crystal; space group; case; theory; remark; result
Mn on the Al site at the Σ3 (111)[11̄0] symmetric tilt grain boundary of CsCl-type RuAl; -; with 1.62 solute atoms per square nanometre; GGA-PBEsol; "not checked against measurements; the solute's site lies off the boundary plane"; segregation energy from the same sort of site in bulk RuAl (negative if bound) (most stable site) 0.05 eV
antipolar orthorhombic (Pbca) Hf0.5Zr0.5O2 with Mg on 3.12% of the cation sites and compensating vacancies on 1.56% of the O sites; -; clamped to the polar phase's (111) plane at +1% biaxial strain, in its own lowest orientation, one quasi-random Zr16Hf15MgO63 cell; r²SCAN+rVV10; -; "mean Bader charge of Mg 1.77 e; mean Bader charge of Hf 2.73 e; mean Bader charge of Zr 2.69 e; mean Bader charge of O -1.36 e"
amorphous InGaZnO4 of low density (5.53 g/cm³); -; "O atom (bonded to 3 In and 1 Zn; 2.83 Å from the defect) at interstitial H (charge -1; as H on metal; nearest metals In at 1.9 Å, In at 2.3 Å, Ga at 3.2 Å, In at 3.2 Å and In at 3.3 Å)"; LAK on r²SCAN geometries; "such values missed their lab check; a learned potential made the glass; usually not the lowest form at this charge"; quadrupole coupling C_Q of ¹⁷O 1.69 MHz
bare TiN(100); -; "O atom (bonded to C, and to Ti of the surface; O-C 1.23 Å, O-surface Ti 2.13 Å) of intact adsorbed tricarbonyl(1,3-cyclohexadiene)ruthenium, coverage 0.86 per nm²"; r²SCAN+rVV10; -; height above the adsorbate-free surface's top heavy atom 2.0 Å
isolated neutral F–Sn atom pair; -; lowest-energy state found, classical scattering from the repulsive branch, as a function of c.m. collision energy; scalar-relativistic Hartree-Fock; not checked against measurements; "momentum-transfer cross section (at 100 eV) 3.28 Å²; momentum-transfer cross section (at 300 eV) 1.93 Å²; momentum-transfer cross section (at 1000 eV) 0.951 Å²; momentum-transfer cross section (at 3000 eV) 0.440 Å²"
an N vacancy near the interface of Al2SiO5 on GaN(0001); -; 1.5 Å into the GaN from interface 1, the Ga face, (0001), of GaN against Al2SiO5, total charge +2, reaction: H in the N vacancy → the vacancy + H on a nearby anion; HSE06 hybrid DFT; "one path at one site in one model; not checked against measurements"; "forward barrier 2.16 eV; reverse barrier 1.36 eV; reaction energy (final less initial state) 0.80 eV"
CaHg₂; P6/mmm, #191; at the r2SCAN equilibrium geometry; r²SCAN + spin-orbit coupling; -; "ballistic conductance per area (across the (0001) plane) 0.449 ×10¹⁵ S/m²; ballistic conductance per area (across the (10-10) plane) 0.394 ×10¹⁵ S/m²; ballistic conductance per area (across the (11-20) plane) 0.405 ×10¹⁵ S/m²; ballistic conductance per area (across the (10-11) plane) 0.469 ×10¹⁵ S/m²"
Bi2Ta3S6; P63/mcm; r2SCAN structure; PBEsol + Boltzmann transport with a constant mean free path; the same calculation in r2SCAN missed its lab check; "ordinary weak-field Hall coefficient at 295 K (negative if electron-like) (field along a) 9.63 ×10⁻¹⁰ m³/C; ordinary weak-field Hall coefficient at 295 K (negative if electron-like) (field along c) 27.9 ×10⁻¹⁰ m³/C; ordinary weak-field Hall coefficient at 295 K (negative if electron-like) (averaged over directions) 15.7 ×10⁻¹⁰ m³/C"